(110) La3Au2Si4 surface in C2/m, #12, 7.9 Å film by r2SCAN meta-GGA => work function 3.18 eV
Fe10GaAl5 in C2, #5 by r2SCAN meta-GGA => lattice constant a 10.41 Å, lattice constant b 9.304 Å, lattice constant c 4.663 Å